Simulation summary

compound & symmetry & functional & result & expt. \\
\hline
potassium hexafluoroiodate & R3, No. 146 & HSE & calculated least direct gap 6.01 eV & - \\
chromium(III) oxide & P2$_1$2$_1$2$_1$, No. 19 & r2SCAN+U & calculated band gap 2.20 eV & Cr2O3 (eskolaite, R-3c): band gap 3.5 eV \\